DFT results

RbFeSe2 [C2/c], As substituting for Se, 1 in 16
functional: HSE06
theoretical widest DOS gap near the Fermi level E$_{F}$: 1.033 eV
theoretical HOMO-LUMO gap: 1.033 eV
total spin magnetic moment of the cell: 1 μ_B
highest spin magnetic moment among all atomic sites: 3.739 μ_B

Hf$_{2}$IrCo$_{2}$, slab cut parallel to the (100) plane, slab thickness of about 10 Å, indexed in the ordered cell, Co atoms nearest the surface replaced with Fe
functional: PBEsol+DMFT
largest paramagnetic-state d-shell local moment at long times: 2.554 μ_B
maximum equal-time d-shell moment: 2.736 μ_B

SrGeTeO6 [P312]
functional: LDA
theoretical direct band gap: 3.428 eV

Li$_{3}$TbBi$_{2}$(10$\bar{1}$0) surface [#164], 8.0 Å thick film
functional: r²SCAN
ionization potential (IP): 3.7 eV

In2GaSe2S [P3m1], neutral Ga vacancy (site 1 of 2), 36-atom cell, from the pure elements
functional: MACE-MPA-0+D3(BJ) (machine-learned potential)
ΔE$_{f}$: 1.8 eV

BeCdSSe(11$\bar{2}$0) surface [#156], 5.7 Å thick film
functional: PBEsol+D3(BJ)
CBM depth below vacuum: 3.6 eV

RbO$_{8}$(100) surface [#12], 14.0 Å thick film
functional: r²SCAN
work function φ: 4.9 eV

ZrNb$_{2}$CN$_{2}$(10$\bar{1}$0) surface [#164], 10.9 Å thick film
functional: HSE06
work function φ: 4.1 eV

CoCu$_{5}$Al(100) surface [#107], 5.2 Å thick film
functional: PBEsol
remark: doubtful: the cells may differ in a second way, such as a distortion that only some of them made, so their differences needn't come from the stated change
γ$_{surf}$: 1.7 J m-2

Sr$_{2}$Pt$_{2}$In(100) surface [#15], 14.9 Å thick film
functional: r²SCAN
mean nearest-neighbor separation: 2.855 Å
extent of the slab's atomic coordinates along the surface normal: 13.50 Å
shortest interatomic contact: 2.666 Å

MnTiVSe$_{4}$ [#1]
functional: HSE06
theoretical widest DOS gap near the Fermi level E$_{F}$: 0.908 eV
theoretical HOMO-LUMO gap: 0.908 eV
highest spin magnetic moment among all atomic sites: 4.516 μ_B

Ti$_{2}$Ga [#139], Al$_{\mathrm{Ga}}$, substitution level 1/9
functional: HSE06
electronic density of states near the Fermi level (within about 0.4 eV): 0.430 states/eV per atom

NaIO$_{3}$(100) surface [#62], 12.8 Å thick film
functional: HSE06
theoretical direct band gap: 5.021 eV

Ti$_{3}$Ga$_{2}$N(001) surface [#213], 8.5 Å thick film
functional: HSE06
theoretical energy band gap: 0.0 eV

MgScCu$_{2}$, slab cut parallel to the (10$\bar{1}$0) plane, thickness: approx. 11 Å, indexing: ordered cell
functional: HISS+SOC
work function φ: 3.7 eV

LaFeSi2 [R-3m], (11-20) surface, 5.9 Å film
functional: PBEsol
remark: doubtful
electronic density of states near the Fermi level (within about 0.2 eV): 1.034 states/eV per atom

Fe$_{3}$RhPd$_{2}$(100) surface [#65], 7.5 Å thick film
functional: PBEsol
theoretical energy band gap: 0.0 eV

Ba$_{2}$SbSnP [#11]
functional: HSE06
unit-cell edge length a: 7.655 Å
b: 4.585 Å
cell length c: 11.46 Å
ρ$_{calc}$: 4.795 g/cm3
mean nearest-neighbor separation: 2.855 Å
β (conventional cell): 109.9 °

Pb$_{6}$S$_{5}$Se [#47], P$_{\mathrm{S}}$ (site 3 of 3), substitution level 1/10
functional: r²SCAN+rVV10
energy of substitution: 2.1 eV

Se$_{2}$S [#5], I$_{\mathrm{S}}$, substitution level 1/18
functional: r²SCAN+rVV10+SOC
theoretical widest DOS gap near the Fermi level E$_{F}$: 0.848 eV
theoretical HOMO-LUMO gap: 0.000 eV

Ti$_{3}$AgCu$_{4}$ [#25], V$_{\mathrm{Ti}}$ (q = 0) (next to 8 Cu and 4 Ti), 32-atom cell, chemical potentials of the pure elements
functional: PET-MAD-S 1.6 (machine-learned potential)
ΔE$_{f}$: 1.7 eV

KCO$_{2}$H(100) surface [#63], 8.8 Å thick film
functional: HSE06
γ$_{surf}$: 0.2 J m-2

SrHgPb [#186]
functional: mBEEF
remark: doubtful
electronic density of states near the Fermi level (within about 0.2 eV): 0.204 states/eV per atom

Li$_{3}$Nb$_{2}$VCo$_{3}$Al$_{3}$ [#9]
functional: PET-OMat-S (machine-learned potential)
average volume per atom: 13 Å³/atom

SrAlGa$_{5}$ [#99]
functional: r²SCAN
average volume per atom: 21 Å³/atom

SnGe$_{2}$(001) surface [#141], hydrogen-terminated film, 9.0 Å thick
functional: r²SCAN
surface formation energy with respect to the bulk and H$_{2}$ molecules: 0.495 J m-2

AgCu2 [C2/m]
functional: HSE06
electronic density of states near the Fermi level (within about 0.4 eV): 0.244 states/eV per atom

Mg$_{2}$CdZnS$_{4}$(010) surface [#8], 8.0 Å thick film
functional: HSE06
theoretical energy band gap: 3.8 eV

β-PbO$_{2}$, substitutional vanadium impurity at the Pb site, substitution level 1/8
functional: BEEF-vdW
energy of substitution: -4.7 eV

NaSbS2, (001) film, about 11 Å thick
functional: HSE06
ionization potential (IP): 4.9 eV

Mn$_{2}$Rh$_{3}$Ge [#65]
functional: PET-OMat-S (machine-learned potential)
bulk modulus B: 167 GPa

BaCuAg$_{2}$In [#107]
functional: r²SCAN
ρ$_{calc}$: 7.247 g/cm3
mean nearest-neighbor separation: 2.812 Å
unit-cell edge length a: 4.951 Å
cell length c: 9.935 Å
mean bond length at the Ag site for 4-fold coordination: 2.742 Å
mean bond length at the Cu site for 4-fold coordination: 2.659 Å